Task: estimate the SevenNet-l3i5 (machine-learned potential) result for Hg5Se2Te3 in R3m (+1.5% uniaxial strain along [1-100], other dimensions held).
Answer: total energy per atom referenced to zero strain 1.399 meV per atom and applied uniaxial stress (σ > 0 for tension) 0.862 GPa

Q: What does EAM (force field) give for Au3Cu in I4/mmm (-1.2% biaxial strain in the (100) plane)?
A: The total energy per atom referenced to zero strain is 0.768 meV per atom and the ⟨σ∥⟩ (tension positive) is -0.711 GPa.

Q: What does PET-OMat-S+D3(BJ) (machine-learned potential) give for Al3BN2P2 in P-4m2 (+0.8% biaxial strain in the (001) plane)?
A: The total energy per atom referenced to zero strain is 0.996 meV per atom and the ⟨σ∥⟩ (tension positive) is 1.544 GPa.

Q: What does DFT (PBEsol) give for post-perovskite MgGeO3 in Cmcm (+0.75% uniaxial strain along [010])?
A: The total energy per atom referenced to zero strain is 0.487 meV per atom and the applied uniaxial stress (σ > 0 for tension) is 2.269 GPa.

Task: estimate the BEEF-vdW result for 2H-indium arsenide (-3% (0001) biaxial strain).
Answer: total energy per atom referenced to zero strain 18.21 meV per atom and ⟨σ∥⟩ (tension positive) -3.360 GPa

Task: estimate the GFN1-xTB (tight binding) result for GaAl2As3 in P3m1 (+2% biaxial strain in the (10-10) plane, other dimensions held).
Answer: total energy per atom referenced to zero strain 7.798 meV per atom and ⟨σ∥⟩ (tension positive) 2.616 GPa

Q: What does PET-OMAD-S (machine-learned potential) give for AgMg2GaO4 in I-42m (+3.38% [001]/[100] shear strain)?
A: The total energy per atom referenced to zero strain is 2.040 meV per atom and the shear stress is 1.506 GPa.

Task: estimate the PET-MAD-S 1.6 (machine-learned potential) result for TaIrSi in F-43m (-1.5% (001) biaxial strain).
Answer: total energy per atom referenced to zero strain 7.276 meV per atom and ⟨σ∥⟩ (tension positive) -4.406 GPa